Computed values

* Ba2SrMnS5O (I4mm): DFT (r2SCAN) (remark: doubtful: it includes the strain energy of another functional's geometry) energy of mixing from Ba2SrMnO6 and Ba2SrMnS6 in the Fm-3m structure -6.348 meV/atom